Cs<sub>6</sub>Si<sub>43</sub>H<sub>6</sub> (space group #155) by r²SCAN -> shear modulus 44 GPa, Young's modulus 106 GPa